Crystal, Symmetry, Method, Width of the energy window where the principal components of Re ε differ in sign [eV], C*, CIE L*, a* (CIE 1976 L*a*b*), b*, Lowest of the three principal plasma energies [eV]
CaAuCd, Pnma, r2SCAN, 0.00, 4, 83, -4, -1, 4.18